Simulation summary

W on Ir(111)-supported pseudomorphic bilayer Pt (one adatom); transition-state theory on PBEsol with r2SCAN+rVV10's prefactor (remark: not checked against measurements; the added element's arrangement is assumed); rate per path of hopping in the easiest direction (25 °C): 1.8e+09 s⁻¹; rate per path of hopping in the easiest direction (100 °C): 8.7e+09 s⁻¹; rate per path of hopping in the easiest direction (250 °C): 5.1e+10 s⁻¹; rate per path of hopping in the easiest direction (400 °C): 1.4e+11 s⁻¹
a single Mg adatom on Si(111), with one Cl on each top Si atom; transition-state theory on PBEsol with r2SCAN+rVV10's prefactor (remark: the same calculation in r2SCAN+rVV10 missed its lab check on barriers; the adatom is metastable, as it's lower once it enters or rearranges the surface); rate per path of hopping in the easiest direction (25 °C): 9.7e+07 s⁻¹; rate per path of hopping in the easiest direction (100 °C): 8.9e+08 s⁻¹; rate per path of hopping in the easiest direction (250 °C): 1.1e+10 s⁻¹; rate per path of hopping in the easiest direction (400 °C): 4.4e+10 s⁻¹
single Ti adatom on 1L-MoSe₂; transition-state theory on r2SCAN+rVV10 (remark: this method missed its lab check on barriers; the program warned about an electronic state); rate per path of hopping in the easiest direction (25 °C): 1.5e+06 s⁻¹; rate per path of hopping in the easiest direction (100 °C): 3.6e+07 s⁻¹; rate per path of hopping in the easiest direction (250 °C): 1.4e+09 s⁻¹; rate per path of hopping in the easiest direction (400 °C): 1e+10 s⁻¹
single Na adatom on the Cu(111) surface; transition-state theory on RPBE with r2SCAN+rVV10's prefactor (remark: the same calculation in r2SCAN+rVV10 missed its lab check on barriers; a barrier under about 0.01 eV isn't resolved; only a scale, as the barrier is under 3 kT); rate per path of hopping in the easiest direction (25 °C): 7e+11 s⁻¹; rate per path of hopping in the easiest direction (100 °C): 7.3e+11 s⁻¹; rate per path of hopping in the easiest direction (250 °C): 7.7e+11 s⁻¹; rate per path of hopping in the easiest direction (400 °C): 8e+11 s⁻¹
single Sb adatom on the Pt(111) surface; transition-state theory on PBEsol with r2SCAN+rVV10's prefactor (remark: the same calculation in r2SCAN+rVV10 missed its lab check on barriers); rate per path of hopping in the easiest direction (25 °C): 7.4e+07 s⁻¹; rate per path of hopping in the easiest direction (100 °C): 6e+08 s⁻¹; rate per path of hopping in the easiest direction (250 °C): 6.5e+09 s⁻¹; rate per path of hopping in the easiest direction (400 °C): 2.5e+10 s⁻¹
single Cr adatom on 1L-MoTe₂; transition-state theory on HSE06//r2SCAN+rVV10 with r2SCAN+rVV10's prefactor (remark: the same calculation in r2SCAN+rVV10 missed its lab check on barriers); rate per path of hopping in the easiest direction (25 °C): 4.2e+09 s⁻¹; rate per path of hopping in the easiest direction (100 °C): 1.7e+10 s⁻¹; rate per path of hopping in the easiest direction (250 °C): 8.5e+10 s⁻¹; rate per path of hopping in the easiest direction (400 °C): 2.1e+11 s⁻¹
individual O atom on an uncovered TaC(100) substrate; transition-state theory on r2SCAN+rVV10 (remark: this method missed its lab check on barriers); rate per path of hopping in the easiest direction (25 °C): 4.3e-10 s⁻¹; rate per path of hopping in the easiest direction (100 °C): 1.2e-05 s⁻¹; rate per path of hopping in the easiest direction (250 °C): 1.3 s⁻¹; rate per path of hopping in the easiest direction (400 °C): 840 s⁻¹
one Ni atom adsorbed on the Ag(111) slab with an applied equibiaxial tensile strain of 3%; transition-state theory on PBEsol with r2SCAN+rVV10's prefactor (remark: not checked against measurements; only a scale, as the barrier is under 3 kT); rate per path of hopping in the easiest direction (25 °C): 1.4e+11 s⁻¹; rate per path of hopping in the easiest direction (100 °C): 2.4e+11 s⁻¹; rate per path of hopping in the easiest direction (250 °C): 4.4e+11 s⁻¹; rate per path of hopping in the easiest direction (400 °C): 6.2e+11 s⁻¹